Task: estimate the OrbMol (a learned potential, on PBE0 structures) result for the insertion of Al(OH) into H3Si-SiH3.
Answer: insertion barrier height 142.47 kJ mol⁻¹, energy change of the reaction -56.78 kJ mol⁻¹ and singlet–triplet gap of the inserting species 97.76 kJ mol⁻¹